| formula | symmetry | system | theory | remark | interstitial Cl–vacancy binding energy without zero-point correction (positive = attractive) [eV] | E_bind(Cl_i–vacancy) incl. ZPE (attraction positive) [eV] |
|---|---|---|---|---|---|---|
| AlMo3 | Pm-3n | chlorine trapped by the aluminum vacancy, Cl adjacent to 11 Mo | DFT (r2SCAN) | not checked against measurements | 5.63 | 5.67 |